DFT-HSE06 gives (NH4)2Cd3(SO4)3(OH)2·2H2O in Cmc21 a calculated band-gap energy of 5.43 eV. r²SCAN+rVV10 predicts that CsTlGa2Cl8 in R-3 has a cell volume per atom of 30.3 A^3/atom. r²SCAN+rVV10 predicts that C₁₂H₁₁FO₄S in P1̄, #2 has a principal component of the electric field gradient at the sulfur site of -20.1 ×10²¹ V/m², an EFG asymmetry (S) of 0.23, a magnitude of C_Q(S) of 33.7 MHz, a highest-frequency S NQR line of 17.0 MHz, a principal component of the electric field gradient at the fluorine site of 27.5 ×10²¹ V/m² and an EFG asymmetry (F) of 0.16. DFT-r2SCAN gives FeVB in Pmma, #51 a cell volume per atom of 9.5 A^3/atom. DFT-r2SCAN predicts that ScAsO₃ in C2/c, #15 has a calculated slope of the minimum direct gap vs. ln(V/V_0) of -1.77 eV and a bulk modulus of 78.3 GPa. r²SCAN+rVV10 gives VTiSe₂I₂ in Imm2, #44 a magnetization of 0.22 T. DFT-r2SCAN predicts that Fe5Ni5Cu2 in C2/m has a ΔE_f of -0.02 eV atom⁻¹. DFT-r2SCAN gives LaPt4Ag in F-43m a Fermi-level DOS including spin-orbit effects of 0.87 per eV per atom.